With r2SCAN ΔSCF on r2SCAN+rVV10 geometries, we obtain for a surface Ru atom (bonded to 9 Ru, and to O of the adsorbate; 0.1 Å above the adsorbate-free surface's top heavy atom; one of 2 alike) beside intact adsorbed MoO2Cl2 on clean Ru(0001) (areal coverage of 0.99 per square nanometer) (remark: its lab check passed, but had no case like this; partly dissociated, with a bond stretched by over 18%; at best metastable, as a reacted form is lower) a Ru 3d5/2 binding energy (referenced to the Fermi level, calibrated to one measured line) of 279.91 eV, a ΔE$_B$(Ru 3d5/2) relative to the substrate line of -0.09 eV, an initial-state contribution to the Ru 3d5/2 core-level shift relative to the substrate peak of -0.03 eV and a final-state component of the Ru 3d5/2 CLS (referenced to the substrate line) of -0.06 eV.